DFT results

OH-terminated amorphous SiO₂ (4.1 OH nm⁻²), methoxo(methyl)bis(methylcyclopentadienyl)hafnium adsorbed on a full inhibitor layer of butylphosphonic acid (bound by BuPO3H2 + OH* → PC4H10O3* + H2O; 3.4 per nm²), less one molecule per cell,, 1.45 nm² periodic slab, gas held at 10 Pa by transition-state theory on ωB97M-V//r2SCAN+rVV10 (remark: not checked against measurements; a better pose may have been missed; one patch of a glass that a learned potential made; the slab has a lower form; with estimated vibrations) → log10 of the equilibrium fractional coverage by the intact molecule, ignoring reactions (250 °C) -6.1
low-density a-InGaZnO₄ model with ρ = 5.24 g·cm⁻³, O atom (bonded to 2 In and 2 Zn; 2.70 Å from the defect) at an O vacancy holding one H (charge +1; as H on metal; the missing O was bonded to 1 In, 1 Ga and 1 Zn; nearest metals Zn at 1.8 Å, In at 2.0 Å, Ga at 2.8 Å, Zn at 3.0 Å and Zn at 3.3 Å) by r²SCAN (remark: not checked against measurements; a learned potential made the glass; the structure isn't a minimum in HSE06; without the cell's charged background, about 0.2 eV higher per unit of positive charge; with the core hole its sign may differ) → initial-state O 1s binding-energy shift (relative to its element's mean in the defect-free film) -0.03 eV, initial-state O 1s binding-energy shift (relative to the same atom without the defect) 0.17 eV